Simulation summary

crystal & case & method & d(Ga–As) at the TS (bond formed) [angstrom] & d(Cl–Ga) at the TS (bond formed) [angstrom] & transition-state interatomic distance of the Ga–Cl bond broken in the reaction [angstrom] & lower bound on the size of the imaginary frequency along the reaction coordinate at the TS [cm^-1] \\
\hline
clean GaAs(001)-c(4×4)α & reaction GaCl3(g) → GaCl2* + Cl* (dissociative adsorption; GaCl2 goes to the As atom and Cl to the Ga atom) at the two atoms of one dimer (bare Ga and bare As), the dimer is the middle one of its block, 1.28 nm² cell & r2SCAN+rVV10 & 2.84 & 2.24 & 2.95 & 61 \\